Computed values

- monoclinic B<sub>18</sub>GaSc<sub>8</sub> in C2/c, middle one of the dopant pairs: r2SCAN shortest distance between the two Ga atoms 4.740 Å